Simulation summary

tetrabasic lead sulfate (Pb5SO8), +2% biaxial strain in the (001) plane by GW (G0W0@PBE) => computed band gap 3.17 eV
Nb5TaC3N3 in P3m1 by DFT-HSE06 => computed band gap 0.00 eV
LaZn3O4 in Pm-3n by DFT-HSE06 => computed band gap 0.00 eV
Y2CoCu in P4/mmm by v2-sregTM (remark: not the ground state) => computed band gap 0.00 eV